Computed values

formula & space group & system & functional & result \\
\hline
hexagonal AlCrTaC (10-10) surface & P6$_{3}$mc & film thickness 10.3 Å & DFT-PBEsol & surface energy γ 3.12 J/m² \\
Ba2ZnAl2 & Immm & (010) surface, 13.7 Å film & DFT-HSE06 & calculated bandgap energy 0.00 eV \\
Rh$_{2}$CoTe$_{4}$ & - & (001)-oriented film, approximately 12 Å thick, indexed in the ordered unit cell, with Se on the outermost Te sites & DFT-PBEsol & average nearest-neighbour interatomic distance 2.456 angstrom; thickness between the outermost atoms 10.22 angstrom; nearest-neighbor distance between a substituted site and the rest of the film 2.306 angstrom \\
ZrNbCAs & P-3m1 & - & optB88-vdW & DOS near E$_{F}$ (about ±0.2 eV) 0.196 states/eV per atom \\
trigonal TlPdYb & P31m & - & DFT-HSE06 & DOS near E$_{F}$ (about ±0.4 eV) 0.404 states/eV per atom \\
orthorhombic CrWB (100) surface & Immm & film thickness 9.1 Å & DFT-HSE06 & work function 4.43 eV \\
Si3Ge2Sn & I-4m2 & - & DFT (LDA) & compression modulus 78 GPa \\
tetragonal ZnRh$_{4}$Hf$_{5}$ (101) surface & P4/mmm & film thickness 12.9 Å & DFT-PBEsol & work function 4.25 eV \\
tetragonal AuTi$_{2}$ (001) surface & I4/mmm & film thickness 5.6 Å & vdW-DF-cx & surface energy γ 3.01 J/m² \\
tetragonal Al$_{5}$NiFe$_{4}$ & P4/mmm & substitutional Ag impurity at the Ni site (AgNi), 1/4 substitution & DFT-PBEsol & DOS near E$_{F}$ (about ±0.4 eV) 0.916 states/eV per atom; spin polarization near the Fermi level -44.07 %; largest local spin magnetic moment μ$_{spin}$ 1.198 μB \\
AlB2-type VB2 & P6/mmm & Te substituting for B, 2.08% Te & mBEEF & DOS near E$_{F}$ (about ±0.4 eV) 0.423 states/eV per atom \\
hexagonal MoSi$_{2}$C$_{3}$ & P6$_{3}$mc & neutral vacancy on the C sublattice (VC) (next to 3 Mo and 1 Si), 48-atom host supercell, chemical potentials taken from the elemental phases & SOGGA & E$_{form}$ 0.82 eV \\